Computed values

Crystal & Symmetry & Theory & ρ × λ (worst axis) [×10⁻¹⁶ Ω m²] \\
\hline
Au$_5$Ba$_3$ & Cmcm & r²SCAN & 43.0 \\
GaZnEr & P6$_3$/mmc & r²SCAN & 34.4 \\